Simulation summary

| Crystal | Symmetry | Method | Calculated Eg (direct) [eV] |
|---|---|---|---|
| HgGeN2 | Pna2_1, No. 33 | DFT-HSE06 | 1.20 |